{"compound": "(112̄0)-oriented RhCo surface", "space_group": "R3̄m", "system": "film 5.2 angstroms in thickness", "method": "DFT-r2SCAN", "N(E) within ~0.2 eV of EF [states/eV per atom]": 0.723, "spin polarization around the Fermi energy [%]": -61.37, "largest local magnetic moment (spin contribution) [Bohr magnetons]": 2.160}
{"compound": "manganese(II) selenide", "space_group": "C2/m", "system": "(112̄0) biaxial strain, ε∥ = +2%", "method": "r²SCAN+rVV10", "largest local magnetic moment (spin contribution) [Bohr magnetons]": 4.305}
{"compound": "HfSnO4", "space_group": "P-4m2", "system": "Ta substituting for Sn, 1 in 4", "method": "DFT-PBE", "substitution energy E_sub [eV]": -3.61}
{"compound": "iron rhodium", "system": "(110)-oriented film, approximately 8 Å thick, with Mg on the outermost Fe sites", "method": "DFT-PBE", "electron work function [eV]": 4.16}
{"compound": "KRbAl₂Ge₂O₈", "space_group": "P3", "method": "DFT-PBE", "largest normal-mode wavenumber at the simulation cell's Brillouin-zone center [cm-1]": 964.2}
{"compound": "GaBSb₂", "space_group": "P3m1", "method": "DFT-PBEsol", "formation energy per atom [eV per atom]": 0.31}
{"compound": "(112̄0)-oriented InGaP₂ surface", "space_group": "R3̄m", "system": "film 3.7 angstroms in thickness", "method": "DFT-PBEsol", "E_surf [J/m^2]": 0.56}
{"compound": "LiScTe4", "space_group": "P21/c", "system": "(001) surface, 3.5 Å film", "method": "DFT-PBE", "calculated direct band gap [eV]": 0.335}
{"compound": "β-aluminium titanate", "method": "rigid-ion Morse (force field)", "remark": "doubtful: it relaxed to a cell whose proportions differ from the given one's by over 8%", "volume [Å3/atom]": 10.2}
{"compound": "HfTaNb2N4", "space_group": "P3m1", "system": "(11-20) surface, 4.5 Å film", "method": "DFT-PBE", "calculated band gap [eV]": 0.00}
{"compound": "Si₆C₅Ge", "space_group": "Pmm2", "system": "neutral missing C atom (site 1 of 3), periodic cell with 48 atoms", "method": "DFT-r2SCAN", "mean radial displacement of the defect's first coordination shell (positive outward) [Å]": -0.182, "maximum host-atom displacement Δr_max [Å]": 0.786}
{"compound": "Mg6As2PBr3", "space_group": "R32", "method": "DFT-PBEsol", "calculated density [g/cm³]": 3.113, "average nearest-neighbour interatomic distance [Å]": 2.657, "a-axis lattice constant [Å]": 8.038, "lattice parameter c [Å]": 16.19, "average distance from P to its 5 nearest neighbors [Å]": 2.631, "average distance from As to its 5 nearest neighbors [Å]": 2.715}